Computed values

| formula | space group | method | remark | ΔE_mix vs. I-42m NaMg2InSe4 and I-42m NaMg2InS4 [meV/atom] |
|---|---|---|---|---|
| monoclinic NaMg2InSeS3 | Cm | PBEsol+SOC | doubtful: it includes the strain energy of another functional's geometry | 1.861 |